Q: What does ωB97M-V/SMD//B3LYP-D4 give for the aqueous cleavage of the Si-N bond of Si(CH3)2(NH2)-NHSiH3 (a cluster model of SiCN) by HF with HCl (3 further explicit waters, etchant at 1 mol/L, its parts already together, associative path) (remark: this method missed its lab check)?
A: The electronic energy of the reactant complex relative to the isolated reactants is -118.2 kJ/mol, the ΔE<sub>elec</sub> of TS1 (Si–F formation, 3 H transfers) vs. separated reactants is -91.8 kJ/mol, the ΔE<sub>el</sub> (separated reactants → INT1 adduct) is -123.6 kJ/mol, the electronic energy of TS2 (H transfer) relative to the separated reactants is -119.4 kJ/mol, the ΔE<sub>elec</sub> of INT2 (adduct) vs. separated reactants is -157.8 kJ/mol and the ΔE<sub>el</sub>(separated reactants → product complex) is -184.9 kJ/mol.

Q: What does ωB97M-V/SMD//B3LYP-D4 give for the aqueous cleavage of the Ge-O bond of Ge(OGeH3)2(OH)-OGeH3 (a cluster model of GeO2) by HCl (3 further explicit waters, etchant at 1 mol/L, its parts already together, associative path) (remark: this method missed its lab check)?
A: The electronic energy of the reactant complex relative to the isolated reactants is -56.7 kJ/mol, the ΔE<sub>elec</sub> of TS1 (Ge–Cl formation, H transfer) vs. separated reactants is -35.3 kJ/mol, the ΔE<sub>el</sub> (separated reactants → INT1 adduct) is -54.7 kJ/mol, the ΔE<sub>elec</sub> of INT2 (adduct) vs. separated reactants is -54.9 kJ/mol, the second-step (Ge–O bond scission) transition-state electronic energy relative to the reactants at infinite separation is -40.2 kJ/mol and the ΔE<sub>el</sub>(separated reactants → product complex) is -47.0 kJ/mol.

Task: estimate the ωB97M-V/SMD//B3LYP-D4 result for the acid-hydrolytic rupture of the Si–N linkage of Si(NH<sub>2</sub>)<sub>2</sub>(OH)-NHSiH<sub>3</sub> (a molecular model of silicon nitride) by H<sub>3</sub>O⁺ in aqueous media (with 4 extra explicit water molecules and 1 M etchant, via an associative route) (remark: this method missed its lab check).
Answer: electronic energy of the reactant complex relative to the isolated reactants -85.4 kJ/mol, ΔE<sub>elec</sub> of TS1 (Si-O formation) vs. separated reactants -74.4 kJ/mol, ΔE<sub>el</sub> (separated reactants → INT1 adduct) -95.9 kJ/mol, electronic energy of TS2 (H transfer) relative to the separated reactants -83.0 kJ/mol, ΔE<sub>elec</sub> of INT2 (adduct) vs. separated reactants -81.9 kJ/mol and electronic energy of TS3 (2 H transfers) relative to the separated reactants -83.0 kJ/mol

Task: estimate the ωB97M-V/SMD//B3LYP-D4 result for the Si-Si bond oxidation of SiH<sub>3</sub>-SiH<sub>3</sub> (silicon cluster model) by H<sub>2</sub>O<sub>2</sub> in aqueous solution (1 mol/L etchant, direct one-step oxidation, no extra explicit H2O) (remark: this method missed its lab check).
Answer: electronic energy of the reactant complex relative to the isolated reactants -10.2 kJ/mol, electronic energy of the transition state relative to the separated reactants (2 Si-O bonds form, Si-Si breaks and O-O breaks) 116.3 kJ/mol and ΔE<sub>el</sub>(separated reactants → product complex) -526.5 kJ/mol

Task: estimate the ωB97M-V/SMD//B3LYP-D4 result for the aqueous oxidation of the Si-As bond of SiH2(OH)-AsH2 (a cluster model of arsenic-doped silicon) by ClO⁻ (single-step oxidation in 1 M etchant, 3 extra water molecules treated explicitly) (remark: this method missed its lab check).
Answer: electronic energy of the reactant complex relative to the isolated reactants -40.1 kJ/mol, electronic energy of the transition state relative to the separated reactants (Si-O forms, As-O forms, Si-As breaks and O-Cl breaks) -34.0 kJ/mol and ΔE<sub>el</sub>(separated reactants → product complex) -427.5 kJ/mol

Q: What does ωB97M-V/SMD//B3LYP-D4 give for the Si-H bond of Si(SiH<sub>3</sub>)F<sub>2</sub>-H, a model cluster for silicon, oxidized by aqueous H<sub>2</sub>O<sub>2</sub> in the presence of HCl (multi-step oxidation pathway, 3 extra explicit waters, 1 mol L⁻¹ pre-associated etchant) (remark: this method missed its lab check)?
A: The electronic energy of the reactant complex relative to the isolated reactants is -34.0 kJ/mol, the ΔE<sub>elec</sub> of TS1 (Si–O formation, H transfer) vs. separated reactants is -9.1 kJ/mol, the relative electronic energy of the adduct intermediate (separated reactants set to zero) is -9.8 kJ/mol, the electronic energy of the second transition state relative to the separated reactants (Si-O forms, H-O forms, Si-H breaks, O-O breaks and H transfer) is 51.9 kJ/mol and the ΔE<sub>el</sub>(separated reactants → product complex) is -505.6 kJ/mol.

Q: What does ωB97M-V/SMD//B3LYP-D4 give for HF-induced splitting of Zn(OH)(H<sub>2</sub>O)<sub>2</sub>-SeH (ZnSe model cluster) at its Zn–Se bond under aqueous conditions (3 extra explicit H2O, [etchant] = 1 M, incoming ligand coordinates to the metal first) (remark: this method missed its lab check; includes the metal's uptake of water; the metal may hold too few waters)?
A: The electronic energy of the reactant complex relative to the isolated reactants is -109.1 kJ/mol, the ΔE<sub>elec</sub> of TS1 (Zn-F formation) vs. separated reactants is -84.3 kJ/mol, the INT electronic energy vs. separated reactants (non-water ligand added to metal, target bond unbroken) is -110.2 kJ/mol, the second-step (Zn–Se bond scission) transition-state electronic energy relative to the reactants at infinite separation is -54.8 kJ/mol and the ΔE<sub>el</sub>(separated reactants → product complex) is -70.0 kJ/mol.

Q: What does ωB97M-V/SMD//B3LYP-D4 give for Si–Si bond scission by NH<sub>2</sub>O⁻ in water for the silicon model cluster SiH(SiH<sub>3</sub>)F–SiH<sub>3</sub> (with 3 extra explicit water molecules and 1 M etchant, via an associative route) (remark: this method missed its lab check)?
A: The electronic energy of the reactant complex relative to the isolated reactants is -37.4 kJ/mol, the ΔE<sub>el</sub> (separated reactants → INT1 adduct) is -105.8 kJ/mol, the INT2 electronic energy relative to infinitely separated reactants (bond broken, new substituent on the central atom) is -52.7 kJ/mol, the electronic energy of TS3 (Si–O bond formation) relative to separated reactants is -39.9 kJ/mol, the electronic energy of INT3 with respect to the isolated reactants, scissile bond broken and a new group attached to the central atom is -49.5 kJ/mol and the electronic energy of the fourth transition state (hydrogen transfer) relative to the isolated reactants is -44.4 kJ/mol.